Computed values

crystal & symmetry & functional & result \\
\hline
alpha-manganese arsenide (20$\bar{2}$1) & - & r2SCAN & vacuum work function 4.71 eV \\
BaCaBr$_{4}$ & P2/c, monoclinic & TASK & theoretical direct–fundamental bandgap difference (TASK) 0.00 eV \\